* Cd₃Pt₃Ge₂ (Pmm2): rSCAN (remark: doubtful: it includes the strain energy of another functional's geometry) formation energy -0.1 eV per atom
* Sc₂AlN₃ (C2/m), C2/m ordering, 50% unlike pairs: PET-MAD-S 1.6 (machine-learned potential) formation energy -1.9 eV per atom
* Bi₆TlIn₅ (P4̄m2): PBE+D3(BJ) (remark: doubtful: it includes the strain energy of another functional's geometry) formation energy 0.0 eV per atom
* NbTaTiSi₃ (I4mm): SevenNet-l3i5 (machine-learned potential) formation energy -0.3 eV per atom